Computed values

crystal	space group	functional	remark	result
V2RhSi2	P4/mbm, No. 127	PET-OMat-S (machine-learned potential)	without LO-TO splitting	top zone-centre optical mode 481 cm⁻¹
ordered Cs1.5Li1.5Sb	R-3m, No. 166	MACE-MPA-0 (machine-learned potential)	-	average volume per atom 40 Å3/atom